DFT results

the aqueous oxidation of the Si-Si bond of Si(OH)3-Si(OH)3 (a cluster model of silicon) by HO2⁻, 3 further explicit waters, etchant at 1 mol/L, multistep oxidation | ωB97M-V/SMD//B3LYP-D4 (remark: this method missed its lab check) | ΔE_el(separated reactants → reactant complex) -97.2 kJ/mol | electronic energy of the first transition state (Si–O bond formation with hydrogen transfer) with respect to the isolated reactants -75.6 kJ/mol | electronic energy of the intermediate relative to separated reactants, bond intact -88.9 kJ/mol | electronic energy of the second transition state relative to the separated reactants (Si-O forms, Si-Si breaks, O-O breaks and 2 H transfers) -62.5 kJ/mol | electronic energy of the product complex relative to the isolated reactants -697.9 kJ/mol
atomic Cl adsorbate on Si-terminated tetragonal WSi2(112) with a preadsorbed Cl density of 4.8 per nm², lateral cell area: 1.24 nm² | rev-vdW-DF2 (remark: the surface itself rearranges) | shortest Cl-Si distance (adsorbate Cl, surface Si) 2.20 Å | shortest Cl-W distance (adsorbate Cl, surface W) 2.55 Å
H_i in the interfacial region of Si2N2O on Si(001), 1.3 Å deep in the Si from interface 2, bonds to 2 Si at charge +1 vs. 1 Si at charge -1 | HSE06 (remark: one site in one model) | total spin magnetisation in charge state 0 1 μB | minimum bond length at the H atom (H–Si bond), charge state 0 1.508 Å | atomic charge of H in the intrinsic atomic orbital basis, charge state 0 -0.17 e | Hirshfeld spin moment of the Si atom carrying the most spin, charge state 0 0.42 μB
alpha-Al2O3 (R-3c), Mg on Al's site next to Zr on Al's site, charge -1, spin 1/2, about C1 symmetry, nucleus: O with 3 Al at 1.82 to 1.94 Å and 1 Zr at 2.09 Å, 2.09 Å from the atom with the most spin | HSE06 | principal component of A(¹⁷O) with the smallest absolute value 6.39 MHz | oxygen-17 hyperfine interaction tensor eigenvalue with the middle absolute value 6.75 MHz | oxygen-17 hyperfine interaction tensor eigenvalue farthest from zero -8.86 MHz | core correction A_1c to the ¹⁷O Fermi-contact hyperfine coupling 2.59 MHz